Simulation summary

compound & symmetry & method & volume [Å³ per atom] \\
\hline
CrAsO4 & Cmcm & r2SCAN & 11.1 \\
Cu4Ac3Si4 & Immm & r2SCAN & 20.9 \\
KH4B5C2O8 & Pma2 & r2SCAN & 11.9 \\
NbSbO5 & Cc & PBEsol & 11.8 \\
W5Si6 & I4/mmm & r2SCAN & 13.9 \\
W7V2N10 & Pmm2 & r2SCAN & 10.8 \\
Ba2Sr2Ga2TiTeO12 & R-3m & r2SCAN & 13.2 \\
InSc5N5 & P4/mmm & r2SCAN & 12.8 \\